Computed values

WMo3Se3S3Te2 (space group Pm) by LDA (remark: doubtful: it includes the strain energy of another functional's geometry) → ΔH_mix relative to WMo3Se6Te2 (Pm) and WMo3S6Te2 (Pm) -0.962 meV atom⁻¹
WMo3SeS5Te2 (space group Pm) by optB88-vdW → ΔH_mix relative to WMo3Se6Te2 (Pm) and WMo3S6Te2 (Pm) -8.090 meV atom⁻¹